Computed values

acetylacetone (enol) adsorbed on β-Si3N4(0001) with 6.0 Cl and 6.0 NH per nm², associative (non-dissociative) adsorption at 0.67 nm⁻²; r2SCAN+rVV10; net atoms-in-molecules (Bader) charge on the adsorbate 0.00 e; ΔE_vac on adsorption -0.35 eV
CO on PtSi(011) (axes b < a < c), Si termination, precovered with 15.8 Si per nm², supercell area of 1.58 nm²; rev-vdW-DF2 (remark: the surface itself rearranges; the search may have missed a lower arrangement of the layer); net QTAIM charge on the adsorbate -2.67 e; adsorbate-induced work function change 0.13 eV; highest adsorbate normal-mode frequency (harmonic approximation) 865 cm-1
CH2OH adsorbed on Ru(0001) precovered with 0.6 cymene per nm², 1.59 nm² cell, cymene: p-cymene; rev-vdW-DF2; net QTAIM charge on the adsorbate -0.30 e; adsorbate-induced work function change -0.19 eV; highest adsorbate normal-mode frequency (harmonic approximation) 3451 cm-1
Ni(PF3)2 adsorbed on the (100) facet of NiAl with Al as the terminating layer; rev-vdW-DF2; net QTAIM charge on the adsorbate -1.71 e; work function change upon adsorption at one adsorbate per 1.0 nm² 0.58 eV; highest adsorbate normal-mode frequency (harmonic approximation) 836 cm-1
H/RhAl(110) (Al/Rh termination, O precoverage 8.9 nm⁻²), supercell area of 1.01 nm²; rev-vdW-DF2 (remark: the surface itself rearranges; may include a further rebuilding of the surface); net QTAIM charge on the adsorbate -0.38 e; adsorbate-induced work function change -0.06 eV; highest adsorbate normal-mode frequency (harmonic approximation) 1202 cm-1
SiH3Cl adsorbed on the Si-terminated (112) surface of tetragonal WSi2 precovered with Si at 14.5 nm⁻², supercell area of 1.24 nm²; rev-vdW-DF2 (remark: the surface itself rearranges; the layer rearranges into a lower form than its reference; an adsorbed state may be short-lived; the search may have missed a lower arrangement of the layer); net QTAIM charge on the adsorbate -0.04 e; adsorbate-induced work function change -0.03 eV; highest adsorbate normal-mode frequency (harmonic approximation) 2193 cm-1
SiH2Cl2 adsorbed on bare WC(0001), ending in W, coverage 1.14 per nm², intact; r2SCAN+rVV10 (remark: at best metastable, as a reacted form is lower in r2SCAN+rVV10); net atoms-in-molecules (Bader) charge on the adsorbate -0.80 e; work function shift upon adsorption 0.03 eV
I/NiSi(111) (Ni/Si termination, O precoverage 13.0 nm⁻²), supercell area of 1.16 nm²; rev-vdW-DF2 (remark: the surface itself rearranges; the layer rearranges into a lower form than its reference; may include a further rebuilding of the surface); net QTAIM charge on the adsorbate -0.20 e; adsorbate-induced work function change -0.28 eV; highest adsorbate normal-mode frequency (harmonic approximation) 131 cm-1
AsH3 + bare TiN(111) (Ti-terminated) system, associative (non-dissociative) adsorption at 1.08 nm⁻²; r2SCAN+rVV10 (remark: the slab's magnetism is unchecked; the slab's magnetism is probably much exaggerated; at best metastable, as a reacted form is lower in r2SCAN+rVV10); net atoms-in-molecules (Bader) charge on the adsorbate -0.18 e; work function shift upon adsorption -0.44 eV; modulus of the adsorbate's Hirshfeld-projected spin magnetic moment 0.16 μ_B